Ga₃Rh₂IrFe₃Ti₂Hf (Cm)
functional: HSE06
energy of mixing from HfTi2Fe3Rh3Ga3 and HfTi2Fe3Ir3Ga3 in the Imm2 structure: -1.297 meV/atom